First-principles data

According to HSEsol, carbon [Fmmm] (+3% shear strain between [010] and [001]) has a computed bandgap of 0.00 eV. As measured, unstrained C (phase not stated) has a band gap of 5.3 eV.
At the DFT-PBE level, ZrO2 [P42/nmc] shows a computed bandgap of 4.02 eV. In the lab, it shows a band gap of 5.8 eV (tetragonal).
According to LAK, ordered Ta0.4Nb0.6C [R-3m] (+1% biaxial strain in the (0001) plane) has a computed bandgap of 0.00 eV.
According to PBE+D3(BJ), ordered Ge1.5Si1.5N4 [C2] has a computed bandgap of 2.79 eV.